B2GP-PLYP-D3(BJ)//ωB97X-D3(BJ) predicts that the gas-phase dissociation Ni(CO)2(NMe3) → Ni(CO)2 + NMe3 (remark: not checked against measurements) has a ΔE_diss(0 K) of 1.39 eV.
r2SCAN-D4//ωB97X-D3(BJ) gives the gas-phase dissociation AlMe → Al + CH3 (remark: not checked against measurements) a ΔE_diss(0 K) of 2.80 eV.
r2SCAN-D4//ωB97X-D3(BJ) predicts that the gas-phase dissociation SnMe3(NH2) → SnMe3 + NH2 (remark: not checked against measurements) has a ΔE_diss(0 K) of 3.07 eV.
CCSD(T)//ωB97X-D3(BJ) gives the gas-phase dissociation AcOMe → OAc + CH3 (parent molecule: methyl acetate) (remark: not checked against measurements) a ΔE_diss(0 K) of 3.73 eV.
PBE0-D3(BJ)//ωB97X-D3(BJ) gives the gas-phase bond fission of PtCl3 yielding PtCl2 + Cl (remark: not checked against measurements) a ΔE_diss(0 K) of 1.92 eV.
CCSD(T)//ωB97X-D3(BJ) predicts that the gas-phase bond fission of RuH(CO)2 yielding Ru(CO)2 + H (remark: not checked against measurements) has a ΔE_diss(0 K) of 2.55 eV.
PBE0-D3(BJ)//ωB97X-D3(BJ) gives the gas-phase dissociation MoO2Cl(NEtMe) → MoOCl(NEtMe) + O (remark: not checked against measurements; a ground state's spin is unsure) a ΔE_diss(0 K) of 6.33 eV.
r2SCAN-D4//ωB97X-D3(BJ) predicts that the gas-phase dissociation GeCl2(OtBu) → GeCl(OtBu) + Cl (remark: not checked against measurements) has a ΔE_diss(0 K) of 2.11 eV.
r2SCAN-D4//ωB97X-D3(BJ) predicts that the gas-phase dissociation Hf(OMe)3(SMe) → Hf(OMe)2(SMe) + OCH3 (remark: not checked against measurements) has a ΔE_diss(0 K) of 4.97 eV.
B2GP-PLYP-D3(BJ)//ωB97X-D3(BJ) predicts that the gas-phase dissociation HfF4(NH3) → HfF3(NH3) + F (remark: not checked against measurements) has a ΔE_diss(0 K) of 7.05 eV.
PBE0-D3(BJ)//ωB97X-D3(BJ) gives the gas-phase dissociation SiHFBr → SiHBr + F (remark: not checked against measurements) a ΔE_diss(0 K) of 5.09 eV.
PBE0-D3(BJ)//ωB97X-D3(BJ) predicts that the gas-phase dissociation AlMe2(tBu) → AlMe(tBu) + CH3 (remark: not checked against measurements) has a ΔE_diss(0 K) of 3.36 eV.
PBE0-D3(BJ)//ωB97X-D3(BJ) gives the gas-phase dissociation ZnMe2(PH3) → ZnMe(PH3) + CH3 (remark: not checked against measurements) a ΔE_diss(0 K) of 3.01 eV.
PBE0-D3(BJ)//ωB97X-D3(BJ) gives the dissociation of gaseous Cr(PF3)3 into Cr(PF3)2 and PF3 (remark: not checked against measurements; a ground state's spin is unsure) a ΔE_diss(0 K) of 1.17 eV.
ωB97M-V//ωB97X-D3(BJ) gives the gas-phase dissociation ZnEtBr → ZnEt + Br (remark: not checked against measurements) a ΔE_diss(0 K) of 4.03 eV.
r2SCAN-D4//ωB97X-D3(BJ) predicts that the gas-phase dissociation InMe2(NiPr2) → InMe(NiPr2) + CH3 (remark: not checked against measurements) has a ΔE_diss(0 K) of 2.41 eV.